Calculated properties

## Hf3ZrSSe7, sheet
DFT-PBE results
ionization energy: 5.6 eV

## CuI, sheet
DFT (LDA) results
ionization energy: 4.8 eV

## SnS2, sheet, uniaxial ε = +0.8% along the shortest lattice translation
DFT-PBEsol results
ionization energy: 6.8 eV

## PtSe2, sheet, +2.4% biaxial strain in its plane
DFT-HSE06 results
remark: doubtful: the k-points may have missed a band edge, or a crossing of bands
ionization energy: 6.2 eV

## GaI3, sheet
DFT (LDA) results
ionization energy: 6.1 eV

## MoSSe, sheet
DFT-PBEsol results
remark: doubtful
ionization energy: 6.1 eV

## Cd2ZnCl6, sheet, +2.4% biaxial strain in its plane
r2SCAN+D3(BJ) results
ionization energy: 8.2 eV

## LuSBr, sheet
DFT (LDA) results
ionization energy: 6.9 eV

## GaTe, sheet
DFT-r2SCAN results
ionization energy: 5.5 eV

## SnSe2, sheet
DFT-PBEsol results
ionization energy: 6.0 eV

## BiIn2SbTe6, sheet, +2% uniaxial strain along a shortest lattice vector
DFT-PBE results
remark: doubtful
ionization energy: 5.2 eV

## ZrSnS4, sheet, +1% in-plane uniaxial strain perpendicular to the shortest lattice vector
DFT (LDA) results
ionization energy: 6.6 eV